When an O atom (bonded to 2 Ga and 1 Zn; 3.46 Å from the defect) at an O vacancy holding one H (charge +1; as H on metal; the missing O was bonded to 1 In and 2 Zn; nearest metals Zn at 1.8 Å, In at 2.2 Å, Zn at 2.9 Å, Ga at 3.1 Å and Ga at 3.2 Å) in amorphous InGaZnO4 of low density (5.24 g/cm³) is calculated with LAK on r2SCAN geometries (remark: such values missed their lab check; a learned potential made the glass), the ¹⁷O C_Q is 5.63 MHz.